At the optB88-vdW level, TiIn3 in I4/mmm shows a lowest optical phonon at the zone centre (negative if imaginary) of 70.61 cm⁻¹.
According to r²SCAN, AgCu<sub>2</sub>I<sub>4</sub> in P-42m has a lowest optical phonon at the zone centre (negative if imaginary) of 42.17 cm⁻¹.
According to rVV10, SnSe in P3m1 (on the lattice of GeSe) (remark: doubtful: it relaxed to a cell whose proportions differ from the given one's by over 8%) has a lowest optical phonon at the zone centre (negative if imaginary) of 136.1 cm⁻¹.
At the DFT-LDA level, white tin (tin) (biaxially strained by +0.8% in the (100) plane) shows a lowest optical phonon at the zone centre (negative if imaginary) of 48.23 cm⁻¹.
According to HSE, ordered Cd<sub>0.75</sub>Hg<sub>0.25</sub>S<sub>0.25</sub>Te<sub>0.75</sub> in Pm (at 3 GPa) has a lowest optical phonon at the zone centre (negative if imaginary) of 16.73 cm⁻¹.
According to B3LYP, Li<sub>2</sub>SiSe<sub>3</sub> in Imm2 has a lowest optical phonon at the zone centre (negative if imaginary) of 65.46 cm⁻¹.
According to CHGNet 0.3.0 (machine-learned potential), Mn2CoIn in F-43m (-1% biaxial strain in the (111) plane) (remark: not the ground state) has a lowest optical phonon at the zone centre (negative if imaginary) of 124.8 cm⁻¹.
According to GGA-PBEsol, Au<sub>2</sub>InSi<sub>3</sub> in P-4m2 has a lowest optical phonon at the zone centre (negative if imaginary) of 13.45 cm⁻¹.
According to r²SCAN, Cs<sub>2</sub>KYCl<sub>6</sub> in Fm-3m (using the Cs<sub>2</sub>KScCl<sub>6</sub> cell parameters) has a lowest optical phonon at the zone centre (negative if imaginary) of -46.27 cm⁻¹, a mean electronic relative permittivity of 2.597, a long-wavelength refractive index (mean over directions) of 1.611 and a birefringence (extraordinary less ordinary index) of 0.000.
According to r²SCAN, ordered PbCdS<sub>1.5</sub>Te<sub>0.5</sub> in Pm (uniaxial [010] strain of +1.5%) has a lowest optical phonon at the zone centre (negative if imaginary) of 23.67 cm⁻¹, a mean electronic relative permittivity of 7.760 and a long-wavelength refractive index (mean over directions) of 2.786.
At the GGA-PBEsol level, Mg<sub>2</sub>ZnS<sub>3</sub> in Cc (using the Mg<sub>2</sub>ZnSe<sub>3</sub> cell parameters) shows a lowest optical phonon at the zone centre (negative if imaginary) of 83.86 cm⁻¹.
At the HSE level, CaAuLiGe<sub>2</sub> in I-4m2 shows a lowest optical phonon at the zone centre (negative if imaginary) of 73.88 cm⁻¹.
According to r²SCAN, velikite (Cu<sub>2</sub>HgSnS<sub>4</sub>) (uniaxial [110] strain of -1%) has a lowest optical phonon at the zone centre (negative if imaginary) of 43.92 cm⁻¹.
According to PET-OMAD-S (machine-learned potential), ordered AuAlSTe<sub>0.5</sub>Se<sub>0.5</sub> in P1 has a lowest optical phonon at the zone centre (negative if imaginary) of 36.18 cm⁻¹.
At the PET-MAD-S 1.6 (machine-learned potential) level, InBN<sub>2</sub> in P-4m2 shows a lowest optical phonon at the zone centre (negative if imaginary) of 243.3 cm⁻¹, a mean lattice thermal conductivity at 300 K of 30.59 W/(m K), a lattice thermal conductivity across the c axis at 300 K of 32.01 W/(m K), a lattice thermal conductivity along the c axis at 300 K of 27.77 W/(m K) and a mean lattice thermal conductivity at 300 K with a single isotope of each element of 30.78 W/(m K).
According to WC, BaPbSO<sub>6</sub> in P312 has a lowest optical phonon at the zone centre (negative if imaginary) of 64.67 cm⁻¹.
According to r2SCAN+rVV10, SnSTe in C2/m (biaxially strained by -1.6% in the (100) plane) has a lowest optical phonon at the zone centre (negative if imaginary) of 60.86 cm⁻¹.
At the PET-MAD-S 1.6 (machine-learned potential) level, BaCdGaGe2 in I-4m2 (remark: doubtful: it relaxed to a cell whose proportions differ from the given one's by over 8%) shows a lowest optical phonon at the zone centre (negative if imaginary) of 27.31 cm⁻¹.
According to HSE, Sr<sub>3</sub>Al<sub>2</sub>SnGe in Imm2 has a lowest optical phonon at the zone centre (negative if imaginary) of 58.06 cm⁻¹.
According to GGA-PBEsol, Mg2Cd4S3Se3 in P3m1 has a lowest optical phonon at the zone centre (negative if imaginary) of 23.41 cm⁻¹.
At the r²SCAN level, WMoCrC<sub>3</sub> in P-6 shows a lowest optical phonon at the zone centre (negative if imaginary) of 226.0 cm⁻¹.
At the GGA-PBEsol level, Sr<sub>3</sub>LaFe<sub>4</sub>C<sub>4</sub> in I4mm (using the Ca<sub>3</sub>LaFe<sub>4</sub>C<sub>4</sub> cell parameters) shows a lowest optical phonon at the zone centre (negative if imaginary) of 78.06 cm⁻¹.
At the r²SCAN level, MgPtPd<sub>2</sub> in P4/mmm shows a lowest optical phonon at the zone centre (negative if imaginary) of 123.7 cm⁻¹.
According to HSE, Ta<sub>3</sub>W<sub>2</sub>Ru in P4/mmm has a lowest optical phonon at the zone centre (negative if imaginary) of 78.39 cm⁻¹.